Calculated properties

According to r²SCAN, a dilute P solute in C49 TiSi2 (Cmcm) has an enthalpy of dissolution per P atom of -0.13 eV, an E_sol(P) at the solubility limit of 0.91 eV, a ΔV per P atom of -1.1 Å3 and a solution enthalpy difference (at saturation minus from the element) of 1.04 eV.
According to r²SCAN, a dilute P impurity in Ba2La3Si7 (P-62m) has an enthalpy of dissolution per P atom of -1.27 eV, an E_sol(P) at the solubility limit of 1.12 eV, a ΔV per P atom of -0.2 Å3 and a solution enthalpy difference (at saturation minus from the element) of 2.38 eV.
At the r²SCAN level, a dilute P impurity in MnP-type PdSi shows an enthalpy of dissolution per P atom of 0.55 eV, an E_sol(P) at the solubility limit of 0.92 eV and a ΔV per P atom of 0.1 Å3.
According to r²SCAN, a dilute P solute in FeGe (C2/m) has an enthalpy of dissolution per P atom of -0.10 eV, an E_sol(P) at the solubility limit of 0.70 eV and a ΔV per P atom of -2.8 Å3.
At the r²SCAN level, a dilute P impurity in HfTa5Mo6 (Immm) shows an enthalpy of dissolution per P atom of -1.05 eV, an E_sol(P) at the solubility limit of 2.49 eV and a ΔV per P atom of -2.4 Å3.
At the r²SCAN level, a dilute P impurity in CoGaGe2 (Cmcm) shows an enthalpy of dissolution per P atom of 0.08 eV, an E_sol(P) at the solubility limit of 1.16 eV and a ΔV per P atom of -1.9 Å3.
At the r²SCAN level, a dilute P impurity in Co3NiSi8 (Pm-3m) shows an enthalpy of dissolution per P atom of -0.14 eV, an E_sol(P) at the solubility limit of 0.32 eV and a ΔV per P atom of -0.9 Å3.
According to r²SCAN, a dilute P impurity in Ir3B2 (Fdd2) has an enthalpy of dissolution per P atom of -0.66 eV, an E_sol(P) at the solubility limit of 0.77 eV and a ΔV per P atom of 6.8 Å3.
At the r²SCAN level, a dilute P solute in HfGe (Pnma) shows an enthalpy of dissolution per P atom of -0.59 eV, an E_sol(P) at the solubility limit of 0.95 eV, a ΔV per P atom of -2.5 Å3 and a solution enthalpy difference (at saturation minus from the element) of 1.54 eV.
According to r²SCAN, a dilute P solute in NbGe (P213) has an enthalpy of dissolution per P atom of -1.20 eV, an E_sol(P) at the solubility limit of 0.59 eV and a ΔV per P atom of -3.8 Å3.
According to r²SCAN, a dilute P impurity in Ta3B2 (P4/mbm) has an enthalpy of dissolution per P atom of -2.09 eV, an E_sol(P) at the solubility limit of 0.70 eV and a ΔV per P atom of 6.0 Å3.
According to r²SCAN, a dilute P impurity in Nb2C (P-3m1) has an enthalpy of dissolution per P atom of -0.62 eV, an E_sol(P) at the solubility limit of 2.17 eV, a ΔV per P atom of 9.0 Å3 and a P–vacancy binding energy of 0.19 eV.
At the r²SCAN level, a dilute P solute in ZrTiN2 (R-3m) shows an enthalpy of dissolution per P atom of 0.66 eV, an E_sol(P) at the solubility limit of 2.79 eV and a ΔV per P atom of 12.2 Å3.
According to r²SCAN, a dilute P impurity in TiGe (Pnma) has an enthalpy of dissolution per P atom of -0.72 eV, an E_sol(P) at the solubility limit of 0.59 eV and a ΔV per P atom of -3.8 Å3.
At the r²SCAN level, a dilute P impurity in Hf2GaN (P63/mmc) shows an enthalpy of dissolution per P atom of -1.13 eV, an E_sol(P) at the solubility limit of 1.11 eV and a ΔV per P atom of -4.6 Å3.
At the r²SCAN level, a dilute P solute in FeCo2B (Pnma) shows an enthalpy of dissolution per P atom of -0.34 eV, an E_sol(P) at the solubility limit of 0.78 eV and a ΔV per P atom of 6.1 Å3.
According to r²SCAN, a dilute P solute in rock-salt ZrC (Fm-3m) has an enthalpy of dissolution per P atom of -1.37 eV, an E_sol(P) at the solubility limit of 1.03 eV and a ΔV per P atom of 10.6 Å3.
According to r²SCAN, a dilute P solute in C49 HfSi2 (Cmcm) has an enthalpy of dissolution per P atom of 0.02 eV, an E_sol(P) at the solubility limit of 1.18 eV, a ΔV per P atom of -1.3 Å3 and a solution enthalpy difference (at saturation minus from the element) of 1.16 eV.
At the r²SCAN level, a dilute P solute in FeGe2 (I4/mcm) shows an enthalpy of dissolution per P atom of 0.06 eV, an E_sol(P) at the solubility limit of 0.85 eV, a ΔV per P atom of -2.3 Å3 and a solution enthalpy difference (at saturation minus from the element) of 0.80 eV.
According to r²SCAN, a dilute P impurity in MnCoGe4 (I4/m) has an enthalpy of dissolution per P atom of -0.01 eV, an E_sol(P) at the solubility limit of 1.19 eV and a ΔV per P atom of -2.8 Å3.